Simulation summary

r2SCAN meta-GGA run on MgSc7Rh2Ag6 [I4mm] (remark: doubtful: the k-mesh, or the interpolation on it, may be too coarse) finished: a = 4.648 Å, unit cell dimension c = 27.87 Å